According to r2SCAN ΔSCF on r2SCAN+rVV10 geometries, a surface Zn atom (bonded to 5 O, and to Cl of the adsorbate; 0.9 Å below the adsorbate-free surface's top heavy atom) beside intact adsorbed AlCl3 on hydroxylated wurtzite ZnO(0001), with 5.6 bridging OH per nm² (coverage 0.92 per nm²) (remark: its lab check passed, but had no case like this; the slab has an unscreened polarization field; partly dissociated, with a bond stretched by over 18%; the slab's own field lowers the top's lines by roughly 0.2 eV against the substrate's; its calibration, in a metal, may not carry over; at best metastable, as a reacted form is lower; a bond of the surface opens) has a core-level Zn 2p3/2 binding energy (from the vacuum level of the adsorbate-free surface, calibrated to one measured line) of 1024.15 eV.